Simulation summary

Bi2Te3-type In₂Te₃, sheet, number of layers: 2
functional: PBE+D3(BJ)
density of states within about 0.2 eV of the Fermi level: 0.341 states/eV per atom

trigonal NiPd(10-10) surface in P-3m1, 9.2-Å-thick slab
functional: DFT (LDA)
density of states within about 0.2 eV of the Fermi level: 1.705 states/eV per atom
spin polarisation near the Fermi level: -67.76 %
largest spin moment on one atom: 0.781 μB